Simulation summary

compound & case & method & remark & result \\
\hline
a free-standing (100) film of 8 cation layers cut from polar orthorhombic (Pca21) Hf0.5Zr0.5O2 & polar axis c, Hf and Zr in alternate planes, with 2 × (O replaced by 2 F) on each face per 26 Å² cell & r²SCAN+rVV10 & not checked against measurements & change from the bulk in the spacing between cation layers 1 and 2 (counted from the polarization's positive face) 0.9 %; change from the bulk in the spacing between cation layers 2 and 3 (counted from the polarization's positive face) 0.0 %; change from the bulk in the spacing between cation layers 3 and 4 (counted from the polarization's positive face) 0.0 %; change from the bulk in the spacing between cation layers 4 and 5 (counted from the polarization's positive face) 0.0 %; change from the bulk in the spacing between cation layers 5 and 6 (counted from the polarization's positive face) 0.0 %; change from the bulk in the spacing between cation layers 6 and 7 (counted from the polarization's positive face) 0.0 % \\
unsupported (001) nanosheet comprising 3 cationic layers of orthorhombic Pca21-ZrO2 & c-axis polarization, per 27 Å² cell: 1 extra F⁻ on the positive side, 1 F in place of O on the negative side & r²SCAN+rVV10 & not checked against measurements & change from the bulk in the spacing between cation layers 1 and 2 (counted from the polarization's positive face) -4.8 %; change from the bulk in the spacing between cation layers 2 and 3 (counted from the polarization's positive face) -2.0 % \\
unsupported (100) nanosheet comprising 6 cationic layers of orthorhombic Pca21-HfO2 & polar along c, each face carrying 1 H2O per 25 Å² surface cell & r²SCAN+rVV10 & not checked against measurements & change from the bulk in the spacing between cation layers 1 and 2 (counted from the surface, mean of both faces) 0.1 %; change from the bulk in the spacing between cation layers 2 and 3 (counted from the surface, mean of both faces) 0.4 %; change from the bulk in the spacing between cation layers 3 and 4 (counted from the surface, mean of both faces) 0.3 % \\